First-principles data

crystal  system  functional  remark  harmonic wavenumber of the lowest mode in the band [cm-1]  highest harmonic normal-mode frequency within the band [cm-1]  harmonic frequency ω seen with the IR field perpendicular to the surface plane [cm-1]  harmonic vibrational wavenumber for polarisation in the surface plane [cm-1]
low-cristobalite SiO₂(101) (single-silanol coverage: 4.9 nm⁻²)  band of the C-C stretch of CH3 bonded to C (mixed with the rock of CH3 bonded to C; the higher in wavenumber of 2 such; 2 modes per cell) at the reacting site after the step O-SiMe3* + [AlMe2(OiPr)]2 → O-Al2Me3(OiPr)2* + SiMe4 (earlier: SiMe3(NMe2) binds at O-H and loses NMe2 as HNMe2), cell area 1.6 nm²  r²SCAN+rVV10  such values missed their lab check in r2SCAN+rVV10; the product may have lower forms  1159  1167  1160  1165